First-principles data

Ca2MgRuO6 (C2/m) | DFT (r2SCAN) | bulk over shear modulus 2.51 | longitudinal sound speed 7.16 km/s | transverse sound speed 3.65 km/s | mean sound speed 4.09 km/s | Debye temperature 541 K | minimum lattice thermal conductivity 1.6 W/(m K)
CrRhTe4 (No. 10) | r2SCAN+rVV10 (remark: metallic, and in good metals electrons carry most of the heat) | bulk over shear modulus 2.85 | longitudinal sound speed 3.09 km/s | transverse sound speed 1.51 km/s | mean sound speed 1.70 km/s | Debye temperature 173 K | minimum lattice thermal conductivity 0.40 W/(m K)
Sc3Ga2Al4 (No. 12) | DFT (r2SCAN) (remark: metallic, and in good metals electrons carry most of the heat) | bulk over shear modulus 1.30 | longitudinal sound speed 6.80 km/s | transverse sound speed 4.19 km/s | mean sound speed 4.63 km/s | Debye temperature 526 K | minimum lattice thermal conductivity 1.2 W/(m K)
Sr3In2O6 (I4/mmm) | DFT (r2SCAN) | bulk over shear modulus 2.80 | longitudinal sound speed 5.27 km/s | transverse sound speed 2.59 km/s | mean sound speed 2.91 km/s | Debye temperature 346 K | minimum lattice thermal conductivity 0.93 W/(m K)
VMoIrSi (No. 216) | DFT (r2SCAN) (remark: metallic, and in good metals electrons carry most of the heat) | bulk over shear modulus 2.47 | longitudinal sound speed 6.10 km/s | transverse sound speed 3.13 km/s | mean sound speed 3.51 km/s | Debye temperature 439 K | minimum lattice thermal conductivity 1.2 W/(m K)
MnAl2 (No. 15) | DFT (r2SCAN) (remark: metallic, and in good metals electrons carry most of the heat) | bulk over shear modulus 1.33 | longitudinal sound speed 6.72 km/s | transverse sound speed 4.11 km/s | mean sound speed 4.54 km/s | Debye temperature 559 K | minimum lattice thermal conductivity 1.4 W/(m K)
ZrIr2Si2 (No. 129) | DFT (r2SCAN) (remark: metallic, and in good metals electrons carry most of the heat) | bulk over shear modulus 3.42 | longitudinal sound speed 5.25 km/s | transverse sound speed 2.41 km/s | mean sound speed 2.71 km/s | Debye temperature 323 K | minimum lattice thermal conductivity 0.89 W/(m K)
ZrTi3C2Se2 (No. 156) | DFT (r2SCAN) (remark: metallic, and in good metals electrons carry most of the heat) | bulk over shear modulus 1.37 | longitudinal sound speed 7.35 km/s | transverse sound speed 4.47 km/s | mean sound speed 4.94 km/s | Debye temperature 607 K | minimum lattice thermal conductivity 1.5 W/(m K)
FeRu3Ga2 (P4/mmm) | DFT (r2SCAN) (remark: metallic, and in good metals electrons carry most of the heat) | bulk over shear modulus 2.09 | longitudinal sound speed 6.02 km/s | transverse sound speed 3.25 km/s | mean sound speed 3.63 km/s | Debye temperature 457 K | minimum lattice thermal conductivity 1.2 W/(m K)
PrC6N9 (No. 63) | DFT (r2SCAN) | bulk over shear modulus 2.11 | longitudinal sound speed 4.67 km/s | transverse sound speed 2.52 km/s | mean sound speed 2.81 km/s | Debye temperature 341 K | minimum lattice thermal conductivity 0.90 W/(m K)
La8Co3 (No. 148) | DFT (r2SCAN) (remark: metallic, and in good metals electrons carry most of the heat) | bulk over shear modulus 4.12 | longitudinal sound speed 2.32 km/s | transverse sound speed 0.99 km/s | mean sound speed 1.12 km/s | Debye temperature 107 K | minimum lattice thermal conductivity 0.25 W/(m K)
PtGeSi (No. 14) | DFT (r2SCAN) (remark: metallic, and in good metals electrons carry most of the heat) | bulk over shear modulus 3.88 | longitudinal sound speed 4.39 km/s | transverse sound speed 1.92 km/s | mean sound speed 2.17 km/s | Debye temperature 248 K | minimum lattice thermal conductivity 0.68 W/(m K)